[r²SCAN] orthorhombic ordered Hf0.5Zr0.5 (space group Pmma): states at the Fermi level per eV per atom of its element (Hf 5d) = 0.57, states at the Fermi level per eV per atom of its element (Zr 4d) = 0.60
[r²SCAN] Zr6CuSb2 (space group P-62m): states at the Fermi level per eV per atom of its element (Zr 4d) = 0.98, states at the Fermi level per eV per atom of its element (Cu 3d) = 0.26, states at the Fermi level per eV per atom of its element (Sb 5s) = 0.009, states at the Fermi level per eV per atom of its element (Sb 5p) = 0.086
[r²SCAN] Cu5ZnAl2 (space group I4/mmm): states at the Fermi level per eV per atom of its element (Cu 3d) = 0.076, states at the Fermi level per eV per atom of its element (Zn 3d) = 0.008, states at the Fermi level per eV per atom of its element (Al 3p) = 0.29
[r²SCAN] cubic CoIrP (space group F-43m): states at the Fermi level per eV per atom of its element (Co 3d) = 0.53, states at the Fermi level per eV per atom of its element (Ir 5d) = 0.27, states at the Fermi level per eV per atom of its element (P 3p) = 0.11
[r²SCAN+rVV10] orthorhombic CaInSb (space group Cmcm): states at the Fermi level per eV per atom of its element (Ca 3d) = 0.069, states at the Fermi level per eV per atom of its element (In 5s) = 0.033, states at the Fermi level per eV per atom of its element (In 5p) = 0.041, states at the Fermi level per eV per atom of its element (Sb 5s) = 0.001, states at the Fermi level per eV per atom of its element (Sb 5p) = 0.028
[r²SCAN] orthorhombic Sr2Ni2In (space group Immm): states at the Fermi level per eV per atom of its element (Sr 4d) = 0.41, states at the Fermi level per eV per atom of its element (Ni 3d) = 0.69, states at the Fermi level per eV per atom of its element (In 5s) = 0.040, states at the Fermi level per eV per atom of its element (In 5p) = 0.84
[r²SCAN] Pt2SnSb (space group P-6m2): states at the Fermi level per eV per atom of its element (Pt 5d) = 0.26, states at the Fermi level per eV per atom of its element (Sn 5s) = 0.079, states at the Fermi level per eV per atom of its element (Sn 5p) = 0.28, states at the Fermi level per eV per atom of its element (Sb 5s) = 0.041, states at the Fermi level per eV per atom of its element (Sb 5p) = 0.40
[r²SCAN] orthorhombic La3Pt2Sn7 (space group Cmmm): states at the Fermi level per eV per atom of its element (La 5d) = 0.41, states at the Fermi level per eV per atom of its element (La 4f) = 0.096, states at the Fermi level per eV per atom of its element (Pt 5d) = 0.16, states at the Fermi level per eV per atom of its element (Sn 5s) = 0.048, states at the Fermi level per eV per atom of its element (Sn 5p) = 0.22
[r²SCAN] hexagonal Ta6CoGa2 (space group P-62m): states at the Fermi level per eV per atom of its element (Ta 5d) = 0.59, states at the Fermi level per eV per atom of its element (Co 3d) = 0.59, states at the Fermi level per eV per atom of its element (Ga 4s) = 0.008, states at the Fermi level per eV per atom of its element (Ga 4p) = 0.10
[r²SCAN] Ca2Rh3Si (space group P63/mmc): states at the Fermi level per eV per atom of its element (Ca 3d) = 0.34, states at the Fermi level per eV per atom of its element (Rh 4d) = 0.69, states at the Fermi level per eV per atom of its element (Si 3p) = 0.59
[r²SCAN] orthorhombic YAuGa2 (space group Cmcm): states at the Fermi level per eV per atom of its element (Y 4d) = 0.58, states at the Fermi level per eV per atom of its element (Au 5d) = 0.13, states at the Fermi level per eV per atom of its element (Ga 4s) = 0.064, states at the Fermi level per eV per atom of its element (Ga 4p) = 0.23
[r²SCAN] orthorhombic SrPd2Si (space group Cmcm): states at the Fermi level per eV per atom of its element (Sr 4d) = 0.38, states at the Fermi level per eV per atom of its element (Pd 4d) = 0.19, states at the Fermi level per eV per atom of its element (Si 3p) = 0.43